First-principles data

We ran DFT-HSE06 on interstitial Sb (Sb$_{\mathrm{i}}$) diffusion in zinc-blende gallium(III) phosphide (path: the lowest for long-range travel, charge +1) (remark: a rival form or path lies close; not checked against measurements) and found that its lowest eigenvalue of the saddle-point elastic dipole tensor relative to the orientation-averaged ground state (positive for lattice expansion) is -9.6 eV, its middle eigenvalue of ΔP = P$_{saddle}$ − ⟨P$_{ground}$ state⟩, with ⟨ ⟩ the average over orientations (positive for lattice expansion) is -2.8 eV and its highest principal value of the activation elastic dipole tensor (saddle point minus orientation-averaged ground state, positive for expansion) is 6.2 eV.
When interstitial N (N$_{\mathrm{i}}$) diffusion in bromellite (beryllia) (path: the lowest for long-range travel, charge -3) is calculated with DFT-HSE06 (remark: not checked against measurements), the lowest eigenvalue of the saddle-point elastic dipole tensor relative to the orientation-averaged ground state (positive for lattice expansion) is -2.1 eV, the middle eigenvalue of ΔP = P$_{saddle}$ − ⟨P$_{ground}$ state⟩, with ⟨ ⟩ the average over orientations (positive for lattice expansion) is 5.5 eV and the highest principal value of the activation elastic dipole tensor (saddle point minus orientation-averaged ground state, positive for expansion) is 12.0 eV.
When vacancy-assisted diffusion of substitutional Y on B sites in c-boron nitride (path: the lowest for long-range travel, charge -3) is calculated with DFT-r2SCAN (remark: not checked against measurements), the lowest eigenvalue of the saddle-point elastic dipole tensor relative to the orientation-averaged ground state (positive for lattice expansion) is -24.0 eV, the middle eigenvalue of ΔP = P$_{saddle}$ − ⟨P$_{ground}$ state⟩, with ⟨ ⟩ the average over orientations (positive for lattice expansion) is 5.0 eV and the highest principal value of the activation elastic dipole tensor (saddle point minus orientation-averaged ground state, positive for expansion) is 26.0 eV.
When interstitial Ni (Ni$_{\mathrm{i}}$) diffusion in zircon (ZrSiO$_4$) (path: the lowest for long-range travel along one line, charge +2) is calculated with DFT-HSE06 (remark: the supercell may bias an open shell's anisotropy; not checked against measurements), the lowest eigenvalue of the saddle-point elastic dipole tensor relative to the orientation-averaged ground state (positive for lattice expansion) is -1.0 eV, the middle eigenvalue of ΔP = P$_{saddle}$ − ⟨P$_{ground}$ state⟩, with ⟨ ⟩ the average over orientations (positive for lattice expansion) is 3.4 eV and the highest principal value of the activation elastic dipole tensor (saddle point minus orientation-averaged ground state, positive for expansion) is 6.5 eV.
We ran DFT-r2SCAN on interstitial As (As$_{\mathrm{i}}$) diffusion in α-quartz germania (path: the lowest for long-range travel, charge -1) (remark: a rival form or path lies close; not checked against measurements) and found that its lowest eigenvalue of the saddle-point elastic dipole tensor relative to the orientation-averaged ground state (positive for lattice expansion) is -3.6 eV, its middle eigenvalue of ΔP = P$_{saddle}$ − ⟨P$_{ground}$ state⟩, with ⟨ ⟩ the average over orientations (positive for lattice expansion) is -1.0 eV and its highest principal value of the activation elastic dipole tensor (saddle point minus orientation-averaged ground state, positive for expansion) is 10.1 eV.
When interstitial Pt (Pt$_{\mathrm{i}}$) diffusion in zinc-blende ZnS (path: the lowest for long-range travel, charge 0) is calculated with DFT-r2SCAN (remark: not checked against measurements), the lowest eigenvalue of the saddle-point elastic dipole tensor relative to the orientation-averaged ground state (positive for lattice expansion) is -6.1 eV, the middle eigenvalue of ΔP = P$_{saddle}$ − ⟨P$_{ground}$ state⟩, with ⟨ ⟩ the average over orientations (positive for lattice expansion) is -2.6 eV and the highest principal value of the activation elastic dipole tensor (saddle point minus orientation-averaged ground state, positive for expansion) is 3.5 eV.